DFT results

Crystal	Space group	System	Functional	Remark	Surface energy γ [J/m2]
(1 0 0)-oriented ScMo<sub>5</sub> surface	No. 12	19.1 Å thick film	PBEsol	-	3.3
(0 1 0)-oriented PdAu<sub>6</sub>In<sub>2</sub> surface	No. 12	4.1 Å thick film	SevenNet-l3i5 (machine-learned potential)	doubtful: the cells may differ in a second way, such as a distortion that only some of them made, so their differences needn't come from the stated change	0.8
(0 0 1)-oriented Ag<sub>5</sub>In<sub>4</sub> surface	No. 2	8.8 Å thick film	r²SCAN+D3(BJ)	-	1.0
(1 0 0)-oriented Y<sub>5</sub>CS<sub>5</sub> surface	No. 12	17.2 Å thick film	r²SCAN+rVV10	doubtful: it includes the strain energy of another functional's geometry	1.5
(0 1 0)-oriented Sc<sub>2</sub>Pt<sub>4</sub>AlGe surface	No. 38	5.3 Å thick film	MACE-MPA-0 (machine-learned potential)	-	1.6
(0 1 0)-oriented HfIn<sub>2</sub> surface	No. 65	13.5 Å thick film	PBEsol	-	1.3
MgPd5Al4	P4/mmm	(110) surface, 6.4 Å film	PBEsol	-	1.4
NaCuF3	Pnma	(001) surface, 8.1 Å film	r²SCAN+D4	doubtful: the cells may differ in a second way, such as a distortion that only some of them made, so their differences needn't come from the stated change	0.5
(0 1 0)-oriented LaCoC<sub>2</sub> surface	No. 9	10.8 Å thick film	AM05	doubtful: it includes the strain energy of another functional's geometry	1.5
Fe3Al	I4/mmm	(100) surface, 4.0 Å film	r²SCAN	doubtful: it includes the strain energy of another functional's geometry	2.2
In3Al2P5	C2/m	(010) surface, 5.6 Å film	PET-MAD-S 1.6 (machine-learned potential)	-	0.6
TaNbWMo	P4mm	(110) surface, 11.3 Å film	PBEsol	-	3.0
RbSnCl<sub>3</sub> (rubidium tin trichloride)	No. 38	(0 1 0) surface plane, 15.2 Å thick film	PET-OMat-S (machine-learned potential)	doubtful: the cells may differ in a second way, such as a distortion that only some of them made, so their differences needn't come from the stated change	0.0
(1 0 0)-oriented Pd<sub>8</sub>Au<sub>2</sub>Te surface	No. 12	13.7 Å thick film	BLYP	doubtful: it includes the strain energy of another functional's geometry	1.0
(0 0 1)-oriented NiAl<sub>12</sub> surface	No. 204	11.2 Å thick film	EAM (force field)	-	1.2
(0 1 0)-oriented Al<sub>2</sub>BAs<sub>3</sub> surface	No. 44	5.7 Å thick film	r²SCAN	-	1.2